We ran r2SCAN+rVV10 on zinc blende AlN with In on 12.5% of the cation sites and Y on 12.5% of the cation sites (stress-free, one quasi-random Al36In6Y6N48 cell) (remark: not checked against measurements) and found that its energy relative to the wurtzite-type (B4) structure is 58.3 meV per formula unit.
When the reaction O-GeI3* + H → O-GeI2* + HI (ligand's removal by a hydrogen atom; following O-H* + GeI4 → O-GeI3* + HI; the grafted Ge is bonded to one O of the surface) on α-cristobalite SiO2(101) slab with 4.9 single Si–OH groups per square nanometer of surface (1.63 nm² supercell) is calculated with r2SCAN+rVV10 (remark: not checked against measurements; no saddle was found), the forward energy barrier from the beginning of the minimum-energy path is 0.00 eV and the overall barrier for reaction and desorption, taken as the largest uphill energy difference from any earlier to any later state is 0.36 eV.
When Zr-site Sc in Hf1 O4 Zr1 (space group P-1) (alloy with ordered site occupancies) is calculated with DD-RSH-CAM (remark: this charge state isn't settled), the r_min(Sc–O), charge state q = +3 is 2.03 Å and the Δr(Sc) from the lattice site, q = +3 is 0.35 Å.
When a free-standing 4.02 nm thick (0001) film of Re (space group P6_3/mmc) (18-layer slab) is calculated with PBEsol on rescaled r2SCAN geometries (remark: not checked against measurements), the energy per atom relative to the bulk crystal at 0 K is 0.135 eV/atom and the excess energy per unit nominal surface area at 0 K is 2.98 J/m².
When GaSb (space group F-43m) (under a constant hydrostatic tension of 2 GPa, in tension along [111], other stresses relaxed, stress and strain counted from the hydrostatic state) is calculated with DFT-r2SCAN, the lateral strain normal to both the tensile axis and [1-10] at 13.8% elongation is -0.9 %, the lateral strain normal to both the tensile axis and [1-10] at 15% elongation is -0.9 %, the lateral strain normal to both the tensile axis and [1-10] at 15.6% elongation is -0.9 %, the lateral strain normal to both the tensile axis and [1-10] at 16.2% elongation is -0.9 % and the lateral strain normal to both the tensile axis and [1-10] at 17.5% elongation is -0.8 %.
We ran r2SCAN+rVV10 on a surface Ti atom (bonded to 5 O, and to F of the adsorbate; 1.6 Å below the adsorbate-free surface's top heavy atom; one of 3 alike) beside intact adsorbed HfF4 on hydroxylated anatase TiO2 (001) facet with 4.7 singly coordinated OH groups per nm² (adsorbed at a surface density of 0.78 × 10¹⁴ per cm²) (remark: the real surface's full reconstruction is left out) and found that its shortest Ti–O bond is 1.86 Å, its distance from Ti to its farthest bonded O neighbor is 1.99 Å and its substrate–adsorbate bond distance d(Ti–F) is 2.07 Å.
When an O atom (bonded to 4 In; 2.93 Å from the defect) at interstitial H (charge -1; as a hydroxyl; nearest metals In at 2.6 Å, Zn at 2.6 Å, In at 2.6 Å, In at 2.9 Å and Zn at 2.9 Å) in non-crystalline In-Zn oxide of metal composition In:Zn = 1:1 is calculated with DFT-r2SCAN (remark: such values missed their lab check; a learned potential made the glass; metals trap two of the electrons, and in HSE06 such forms are almost never as stable as charge +1; includes a lasting rearrangement of the glass), the NQCC C_Q for ¹⁷O is 1.84 MHz and the EFG tensor asymmetry is 0.61.
We ran DFT-r2SCAN on Ga-site Be paired with Ga-site Ca in Ga1 N1 (M_tot = 1 μ_B at q = +1, M_tot = 0 μ_B at q = 0) (remark: one charge would lose its carrier to a band; such energies were too low in their lab check) and found that its vertical emission energy for radiative electron capture at charge state +1 is 1.50 eV and its E_abs for hole photoemission to the valence band from q = +1 (vertical) is 0.87 eV.